Ce₂CuPtIn intermetallic (space group Pmc2₁); HSE06 (remark: doubtful: it includes the strain energy of another functional's geometry); E_mix (ref. Ce₂Pt₂In and Ce₂Cu₂In, both P4/mbm): -31.73 meV/atom